r2SCAN+rVV10 gives indium monobismuthide (#225) a shear modulus of 11 GPa and a Young's modulus of 30 GPa.